Simulation summary

r²SCAN run on Ti4CrRh3 [#123] finished: dNN(Ti–Cr) = 2.62 angstrom, dNN(Ti–Rh) = 2.64 angstrom
r²SCAN+rVV10 run on Ba9S2Br14 [#147] finished: dNN(Ba–S) = 2.95 angstrom, dNN(Ba–Br) = 3.26 angstrom
r²SCAN run on Li3PrBi2 [#164] finished: dNN(Li–Bi) = 2.82 angstrom, shortest Li–Li bond length = 2.93 angstrom, dNN(Pr–Bi) = 3.33 angstrom
r²SCAN+rVV10 run on HgSnI2 [#160] finished: dNN(Sn–I) = 3.18 angstrom, dNN(Hg–I) = 3.84 angstrom
r²SCAN run on ScCuZn3 [P21/m] finished: dNN(Cu–Zn) = 2.41 angstrom, dNN(Sc–Cu) = 2.69 angstrom
r²SCAN run on CaMnSi [#129] finished: dNN(Mn–Si) = 2.57 angstrom, dNN(Ca–Si) = 3.09 angstrom
r²SCAN+U+rVV10 run on PbMnO3 [P2/c] finished: dNN(Mn–O) = 1.90 angstrom, dNN(Pb–O) = 2.29 angstrom
r²SCAN run on Ta3V3Rh2 [#155] finished: dNN(Ta–V) = 2.48 angstrom, dNN(V–Rh) = 2.75 angstrom